{"formula": "CdZn3S2Se2", "sg": "P3m1", "case": "+2.4% uniaxial strain along [1-100]", "xc": "r2SCAN0", "calculated band gap [eV]": 2.70}
{"formula": "manganese telluride (MnTe)", "sg": "P6_3/mmc, No. 194", "case": "at 3 GPa", "xc": "PW91", "mean Fermi velocity [10⁵ m/s]": 3.044, "largest spin moment on one atom [μB]": 3.525, "experimental value": "MnTe (NiAs type, P63/mmc) at ambient pressure: ordered moment = 5 μB (for Mn)"}
{"formula": "ordered Na0.75Li0.25NbO3", "sg": "C2, No. 5", "case": "-1.5% biaxial strain in the (001) plane", "xc": "PET-MAD-S 1.6 (machine-learned potential)", "energy relative to the unstrained cell [meV/atom]": 4.771, "mean in-plane stress, positive in tension [GPa]": -3.845}
{"formula": "intermetallic Co3Cu3Sn2", "sg": "Amm2, No. 38", "xc": "SevenNet-l3i5 (machine-learned potential)", "volume [Å³ per atom]": 13.6}
{"formula": "aluminum sulfide (Al2S3)", "sg": "Cc, No. 9", "xc": "PBEsol", "static dielectric constant": 9.4}
{"formula": "NbMoPt6", "sg": "P-6m2", "case": "on the lattice of NbMoCo6", "xc": "vdW-DF2", "density of states within about 0.2 eV of the Fermi level [states/eV per atom]": 0.691}
{"formula": "ordered Hf0.5Zr0.25Ti0.25Si", "sg": "Pm, No. 6", "xc": "PBEsol", "lattice constant a [Å]": 5.173, "lattice constant b [Å]": 3.727, "lattice constant c [Å]": 6.775, "density [g/cm³]": 7.734, "mean distance to the nearest neighbour [Å]": 2.547, "β of the conventional cell [°]": 90.59}
{"formula": "lanthanum indium germanide (La3In4Ge)", "sg": "I4/mcm, No. 140", "case": "+0.75% biaxial strain in the (110) plane", "xc": "PBEsol", "density of states within about 0.4 eV of the Fermi level [states/eV per atom]": 0.625, "energy relative to the unstrained cell [meV/atom]": 0.550, "mean in-plane stress, positive in tension [GPa]": 0.411}